First-principles data

harmonic transition-state theory on r²SCAN+rVV10//rev-vdW-DF2 predicts that CH<sub>2</sub>CH<sub>2</sub>CH<sub>2</sub>C* → CHCH<sub>2</sub>CH<sub>2</sub>C* + H* on Ru(0001) (remark: the same calculation in rev-vdW-DF2 missed its lab check on barriers) has a log10 of the rate constant of the forward reaction in s⁻¹ at 200 °C of 10.4, a log10 of the rate constant of the forward reaction in s⁻¹ at 300 °C of 10.9, a log10 of the rate constant of the forward reaction in s⁻¹ at 400 °C of 11.3 and a log10 of the reverse rate constant in s⁻¹ at 300 °C, per site at unit coverages of 7.3. harmonic transition-state theory on optB88-vdW//rev-vdW-DF2 predicts that the reaction Mo(C2H5)Br3* + H* → MoBr3* + C2H6* on Mo(110) (remark: the same calculation in rev-vdW-DF2 missed its lab check on barriers; a reactant or product has no intact minimum; further bonds break past the saddle) has a lg(k<sub>f</sub>/s⁻¹) at 200 °C, site-normalised, unit coverages of 2.0, a lg(k<sub>f</sub>/s⁻¹) at 300 °C, site-normalised, unit coverages of 4.0 and a lg(k<sub>f</sub>/s⁻¹) at 400 °C, site-normalised, unit coverages of 5.4.